Computed values

Crystal, Space group, Case, Method, Remark, Surface formation energy [J m⁻²]
Ge2Rh3Zr, No. 194, "(10-10) surface, 11.0 Å thick layer", DFT (PBEsol), -, 2.07
C2OTi6, No. 136, "(001) surface, 18.3 Å thick layer", rMS-RPBEl, doubtful: it includes the strain energy of another functional's geometry, 3.11
Ag3AlLa, No. 107, "(100) surface, 4.3 Å thick layer", HSE06 hybrid DFT, doubtful: it includes the strain energy of another functional's geometry, 0.93
InPd4Y5, No. 123, "(110) surface, 4.9 Å thick layer", MACE-MPA-0 (machine-learned potential), -, 0.82